Computed values

Q: What does PET-OMat-S (machine-learned potential) give for trigonal Ta₂CrC₃ (P3̄m1, trigonal)?
A: The VRH shear modulus G is 170.1 GPa, the modulus of elasticity (Hill average) is 417.4 GPa, the c11 is 492.1 GPa, the c12 is 146.8 GPa, the c13 is 158.3 GPa and the c33 is 393.9 GPa.

Q: What does revTPSS give for CuTlO2 (P4/mmm) (at 12 GPa)?
A: The computed energy band gap is 0.00 eV.

Q: What does DFT-PBEsol give for trigonal InAlPSb (P3m1, trigonal) (+2.25% biaxial (112̄0) strain at constant perpendicular cell length)?
A: The mean NN distance is 2.526 Å, the shortest bond length from Sb to its first coordination sphere is 2.668 Å and the first-shell Sb bond distance (max.) is 2.875 Å.

Q: What does DFT-r2SCAN give for CdZn3S2Te2 (Cmm2) (-1% biaxial strain in the (010) plane)?
A: The computed energy band gap is 1.12 eV.

Task: estimate the DFT-PBE result for orthorhombic MnRhPd₄ (Pnma, orthorhombic).
Answer: lattice parameter a 11.00 Å, b-axis lattice constant 3.929 Å and c-axis length 8.247 Å

Task: estimate the SevenNet-0 (machine-learned potential) result for rhombohedral LuSc₃Ga₂Al₂O₁₂ (R3, rhombohedral) (-1.2% strain applied along the [0001] axis).
Answer: strain energy Es 0.880 meV/atom and σ_uniaxial (tensile > 0) -2.185 GPa

Q: What does r²SCAN0 give for cubic ScAl₃N₄ (Pm3̄m, cubic) (+3% strain along [110], no Poisson relaxation)?
A: The computed energy band gap is 4.27 eV.

Q: What does WC give for Nb₂CSn MAX phase (P6₃/mmc, hexagonal)?
A: The electronic DOS in a window of about ±0.2 eV centered on the Fermi energy is 0.449 states/eV per atom.